PBE run on SrAlGa3 [I-4m2] (remark: doubtful) finished: mixing enthalpy with respect to I4/mmm SrAl4 and I4/mmm SrGa4 = -7.862 meV per atom